DFT results

crystal & system & method & remark & result \\
\hline
a free-standing (001) film of 2 cation layers cut from tetragonal (P42/nmc) ZrO2 & indexed on a 3.6 × 3.6 × 5.2 Å cell, with 2 × (O replaced by 2 F) on each face per 26 Å² cell & r²SCAN+rVV10 & not checked against measurements; the film left that phase as it relaxed, and what it became depends on the search & mean surface M–(μ_2-F) bond distance 2.11 Å; average net atomic charge (Bader) of surface fluorine with 2 cation neighbors -0.74 e; mean surface M–(μ_3-O) bond distance 2.10 Å; average net atomic charge (Bader) of surface oxygen with 3 cation neighbors -1.31 e \\
a free-standing (110) film of 6 cation layers cut from tetragonal (P42/nmc) HfO2 & indexed on a 3.6 × 3.6 × 5.2 Å cell, with 1 × (O replaced by 2 F) on each face per 26 Å² cell & r²SCAN+rVV10 & not checked against measurements; it may have no barrier to the lower form; only metastable & ⟨d$_M$–F⟩ for μ_2-F at the lower-E$_{vac}$ surface 2.13 Å; mean net Bader charge of F with 2 nearest-neighbor cations at the face with the lower E$_{vac}$ -0.75 e; ⟨d$_M$–O⟩ for μ_2-O at the lower-E$_{vac}$ surface 1.96 Å; mean net Bader charge of O with 2 nearest-neighbor cations at the face with the lower E$_{vac}$ -1.18 e; ⟨d$_M$–O⟩ for μ_3-O at the lower-E$_{vac}$ surface 2.16 Å; mean net Bader charge of O with 3 nearest-neighbor cations at the face with the lower E$_{vac}$ -1.36 e \\